First-principles data

Q: What does r²SCAN give for Pt6TiSb (P4/mmm)?
A: The average interband ε₂ between 800 and 2500 nm is 32.